Calculated properties

At the r2SCAN level, U3Si2C2 (I4/mmm) shows a net magnetic moment μ of 0.72 μB/atom.
At the HSE03 level, intermetallic Pd₃Fe₇ (C2/m) shows a net magnetic moment μ of 2.27 μB/atom.